Simulation summary

We ran LDA on Pd6Si (space group P4/mmm, #123) and found that its formation enthalpy is -0.35 eV per atom.

We ran rev-vdW-DF2 on Si6C5Sn (space group P3m1, #156) and found that its formation enthalpy is 0.45 eV per atom.

When HgO (space group P6_3mc, #186) is calculated with r2SCAN, the formation enthalpy is -0.23 eV per atom. In experiments on HgO (montroydite, Pnma), the formation enthalpy is -21.7 kcal/mol, or -0.471 eV/atom (red form).

When Ti2ZnMgIr4 (space group I4/mmm, #139) is calculated with PET-MAD-S 1.6 (machine-learned potential), the formation enthalpy is -0.77 eV per atom.

We ran WC on AuSbAs (space group P213) and found that its formation enthalpy is 0.03 eV per atom.

When BiInNi2 (space group P4mm, #99) is calculated with PET-OMat-S (machine-learned potential), the formation enthalpy is 0.14 eV per atom.

When AuMgF5 (space group P-1, #2) is calculated with r2SCAN, the formation enthalpy is -2.32 eV per atom.

When KCuF6 (space group R-3) is calculated with PBEsol, the formation enthalpy is -1.44 eV per atom.

We ran HSE06+D3(BJ) on InAlTeSe2 (space group Cm) (remark: doubtful: it includes the strain energy of another functional's geometry) and found that its formation enthalpy is -0.61 eV per atom.

We ran rVV10 on W2MoSe4Te2 (space group P3m1, #156) and found that its formation enthalpy is -0.33 eV per atom.

When Sr6As3P (space group Cm, #8) is calculated with LDA (remark: doubtful: it includes the strain energy of another functional's geometry), the formation enthalpy is -1.22 eV per atom.

We ran PBEsol on Nb2FeIr (space group P4/mmm) and found that its formation enthalpy is -0.22 eV per atom.

We ran LDA on MgAg2C2O6 (space group R-3, #148) (remark: doubtful: it includes the strain energy of another functional's geometry) and found that its formation enthalpy is -1.51 eV per atom.

We ran PBEsol on MoPtTi (space group Cmmm) and found that its formation enthalpy is -0.45 eV per atom.

We ran r2SCAN on RhMgSr2O6 (space group R-3, #148) and found that its formation enthalpy is -2.21 eV per atom.

When NiIrFe4Ge2 (space group P-4m2, #115) is calculated with OFR2 (remark: doubtful: it includes the strain energy of another functional's geometry), the formation enthalpy is -0.12 eV per atom.

When CdTa4C3 (space group P6_3/mmc, #194) is calculated with BEEF-vdW (remark: doubtful: it includes the strain energy of another functional's geometry), the formation enthalpy is -0.51 eV per atom.

We ran PBEsol on Zn6Hg2SeSTe6 (space group Cm, #8) and found that its formation enthalpy is -0.36 eV per atom.

We ran LDA on Cd2Cu4SiGeS8 (space group Amm2, #38) (remark: doubtful: it includes the strain energy of another functional's geometry) and found that its formation enthalpy is -0.60 eV per atom.

When In3CuSb2Te2 (space group P-4m2, #115) is calculated with LDA (remark: doubtful: it includes the strain energy of another functional's geometry), the formation enthalpy is -0.12 eV per atom.

When Pt2RhCu5 (space group P3m1, #156) is calculated with r²SCAN-L (remark: doubtful: it includes the strain energy of another functional's geometry), the formation enthalpy is 0.01 eV per atom.

When SnThTe3 (space group P2_1/m, #11) is calculated with HSE06, the formation enthalpy is -0.97 eV per atom.

We ran PBEsol on Sn7Pd3 (space group Im-3m, #229) and found that its formation enthalpy is -0.33 eV per atom.

We ran vdW-DF on Y5As4Te (space group Immm, #71) (remark: doubtful: it includes the strain energy of another functional's geometry) and found that its formation enthalpy is -1.60 eV per atom.